DFT results

Cd$_2$SSe [No. 26] by GGA-PBEsol => a-axis lattice constant 4.218 angstrom, length of lattice vector b 7.304 angstrom, length of lattice vector c 6.876 angstrom, calculated density 5.266 g/cm3, mean nearest-neighbor separation 2.555 angstrom
V3Cr3B8 [Pmm2] by GGA-PBE => cell volume per atom 8 Å³ per atom
Ta3Nb2C5 [R-3m], +1% biaxial strain in the (0001) plane, other dimensions held by GGA-PBE => near-Fermi-level density of states (DOS, window half-width ≈ 0.2 eV) 0.357 states/eV per atom, E$_{strain}$ 5.191 meV atom⁻¹, mean in-plane stress σ$_∥$ (positive = tensile) 7.167 GPa
LaScSi$_2$O$_7$ [No. 5] by PET-MAD-S 1.6+D3(BJ) (machine-learned potential) => cell volume per atom 13 Å³ per atom
LaY4N5 [R-3m], +2% biaxial strain in the (0001) plane by r²SCAN => cell volume per atom 16 Å³ per atom
B2NP [Amm2], at 2 GPa by optB88-vdW => effective mass of electrons 0.43 m_e
NaAsSeTe [No. 156] by PET-OMat-S (machine-learned potential) => cell volume per atom 35 Å³ per atom
SnGeO$_4$ [No. 65] by PBE+D3(BJ) (remark: doubtful: it includes the strain energy of another functional's geometry) => formation enthalpy -1.7 eV/atom
Ag$_3$Cu$_2$Cl$_5$ [No. 12], -3% (010) biaxial strain, out-of-plane dimension fixed by GGA-PBEsol => mean nearest-neighbor separation 2.374 angstrom, d$_{min}$(Cl–first shell) 2.249 angstrom, maximum first-shell bond length around chlorine 2.703 angstrom
Ir2Ni6GeSi7 [Pm], -1% biaxial strain in the (001) plane by GGA-PBEsol => near-Fermi-level density of states (DOS, window half-width ≈ 0.4 eV) 0.268 states/eV per atom, E$_{strain}$ 2.359 meV atom⁻¹, mean in-plane stress σ$_∥$ (positive = tensile) -3.063 GPa
TaWS$_2$Se$_2$ [No. 156], +1.5% isotropic strain within the (0001) plane by rVV10 => E$_{strain}$ 6.283 meV atom⁻¹, mean in-plane stress σ$_∥$ (positive = tensile) 3.192 GPa
Cu$_4$SbAs [No. 99], +2.25% isotropic strain within the (001) plane by PET-MAD-S 1.6 (machine-learned potential) => cell volume per atom 15 Å³ per atom
half-Heusler titanium cobalt antimonide, -1.2% [110] uniaxial strain by GGA-PBEsol => E$_{strain}$ 1.494 meV atom⁻¹, uniaxial stress σ (positive in tension) -2.441 GPa
In4SbAs3 [P3m1], +1.6% biaxial strain in the (0001) plane by GFN1-xTB (tight binding) => E$_{strain}$ 3.819 meV atom⁻¹, mean in-plane stress σ$_∥$ (positive = tensile) 1.264 GPa
Sn2SbAsTe5 [P3m1] by rev-vdW-DF2 => cell volume per atom 31 Å³ per atom
perovskite calcium manganite [No. 62] by r²SCAN (remark: not the ground state) => cell volume per atom 10 Å³ per atom